Q: What does DFT-PBE give for C$_5$Si$_4$Sn in P3m1?
A: The calculated band gap is 0.60 eV.

Q: What does DFT-PBE give for CN$_2$Nb$_2$Ta in Immm (-1.5% biaxial strain parallel to (001))?
A: The calculated band gap is 0.00 eV.

Task: estimate the PBE0@PBE result for alpha-SeSn in Pnma (uniaxially strained by +2.25% along [010], zero transverse strain) (remark: doubtful: the k-points may have missed a band edge, or a crossing of bands).
Answer: calculated band gap 1.81 eV
Experimentally, unstrained SeSn (Pnma) has a band gap of 0.9 eV (approximate).

Q: What does DFT-PBE give for B4 MgSe?
A: The calculated band gap is 2.55 eV.
In the lab, MgSe (zincblende, F-43m) shows a band gap of 4.0 eV.

Task: estimate the PBE0@PBE result for Hf3SnS8 in P-3m1 (+2% biaxial strain in the (0001) plane).
Answer: calculated band gap 2.44 eV

Task: estimate the r²SCAN+rVV10 result for SSc in Fm$\bar{3}$m (using the SmS cell parameters).
Answer: calculated band gap 0.00 eV

Task: estimate the HSE06@PBE result for PbSi9 in I-4.
Answer: calculated band gap 1.03 eV

Task: estimate the RPBE result for C15 SrPd2 in Fd-3m (on the lattice of SrRh2).
Answer: calculated band gap 0.00 eV

Task: estimate the DFT-HSE06 result for CuGaO$_8$W$_2$ in P2 ([001], [010] shear strain component = +0.75%).
Answer: calculated band gap 1.37 eV

Task: estimate the DFT-PBE result for KLiO$_6$Ta$_2$ in R32.
Answer: calculated band gap 2.51 eV

Q: What does HSE06@PBE give for Be$_3$O$_4$Zn in Amm2 (+2.25% [010] uniaxial strain)?
A: The calculated band gap is 5.39 eV.

Q: What does HSE06@PBE give for MgZn4S5 in I-4?
A: The calculated band gap is 3.53 eV.